{"formula": "Fm-3m KCl(110) on Fddd Sc2S3(001), fit 2", "xc": "r2SCAN+rVV10 with HSE06 band edges", "valence offset (film less substrate) [eV]": -2.30, "conduction offset (film less substrate) [eV]": 2.37}
{"formula": "GaLa3O6(201)", "sg": "No. 36", "xc": "r2SCAN meta-GGA", "surface energy [J/m²]": 1.1}
{"formula": "barium selenide (100)/tin disulfide (0001) interface", "xc": "r2SCAN+rVV10 with HSE06 band edges", "valence offset (film less substrate) [eV]": 1.91, "conduction offset (film less substrate) [eV]": 2.30}
{"formula": "I41/amd Sn(110) on Fm-3m La(111), fit 2", "xc": "r2SCAN+rVV10", "work of separation [J/m²]": 2.34, "shortest distance across [Å]": 3.10, "contact potential [eV]": 1.18}
{"formula": "iridium oxide (100)/strontium pyroborate (001) stack", "xc": "r2SCAN+rVV10", "shortest distance across [Å]": 2.00, "interface dipole [eV]": 3.33}
{"formula": "junction between SiGe (25% Ge) and SiGe (78.125% Ge), pseudomorphic on Si0.75Ge0.25(001)", "xc": "HSE06 with spin–orbit coupling", "electron barrier from the first layer into the second [eV]": 0.242, "hole barrier from the first layer into the second [eV]": -0.552, "calculated first layer's gap [eV]": 1.02, "calculated second layer's gap [eV]": 0.710}
{"formula": "calcium oxide (100)/aluminum fluoride (11-20) stack, lattice match 2", "xc": "r2SCAN+rVV10", "work of separation [J/m²]": 0.884, "shortest distance across [Å]": 1.83, "interface dipole [eV]": -4.39}
{"formula": "PtGeSe(010)/silicon(100) interface", "xc": "r2SCAN+rVV10 with HSE06 band edges", "valence offset (film less substrate) [eV]": -0.312, "conduction offset (film less substrate) [eV]": -0.530}
{"formula": "rubidium bromide (100)/iridium trifluoride (10-11) interface", "xc": "r2SCAN+rVV10 with HSE06 band edges", "valence offset (film less substrate) [eV]": -1.98, "conduction offset (film less substrate) [eV]": 0.145}
{"formula": "magnesium(0001)/sodium peroxide (0001) stack, lattice match 2", "xc": "r2SCAN+rVV10 with HSE06 band edges", "remark": "this method failed a lab check: a barrier's change between two metals on one substrate", "electron barrier [eV]": 1.17, "hole barrier [eV]": 2.81}
{"formula": "Fd-3m ZnRh2O4(110) on Fm-3m BaF2(110)", "xc": "r2SCAN+rVV10", "work of separation [J/m²]": 1.33, "shortest distance across [Å]": 2.03, "interface dipole [eV]": 1.97}
{"formula": "P42/nmc HfO2(101) on P21/c PrCuS2(001)", "xc": "r2SCAN+rVV10 with HSE06 band edges", "remark": "4f levels left out", "valence offset (film less substrate) [eV]": -2.45, "conduction offset (film less substrate) [eV]": 1.79}
{"formula": "NiGe on Ga2AsP(001)", "xc": "r2SCAN with HSE06 band edges", "remark": "this method failed a lab check: a barrier's change between two contacts on one III–V crystal; this method failed a lab check: a barrier's change between two nitrides or other such compounds on Si or Ge", "electron barrier [eV]": 1.09, "hole barrier [eV]": 0.715}
{"formula": "BiSrS2F", "sg": "No. 129", "xc": "r2SCAN+rVV10", "magnetic moment [μB per atom]": 0.0}
{"formula": "sodium chloride (100)/gallium arsenide (100) interface", "xc": "r2SCAN+rVV10 with HSE06 band edges", "valence offset (film less substrate) [eV]": -3.51, "conduction offset (film less substrate) [eV]": 1.87}
{"formula": "AlCr4", "sg": "No. 87", "xc": "r2SCAN meta-GGA", "formation energy [eV per atom]": -0.1}